Computed values

## BeZnSi2P4 (I-4, #82)
a fit to the RPA's screening (on r2SCAN's bands) results
inverse screening length: 1.27 Å⁻¹

## LuInO3 (P63cm), (11-20) surface
r²SCAN results
NH3 adsorption energy at a metal or metalloid cation site: -1.07 eV